{"formula": "Pr2Ir3Al", "sg": "#194", "case": "(11-22) surface", "xc": "DFT-r2SCAN", "electron work function [eV]": 3.41}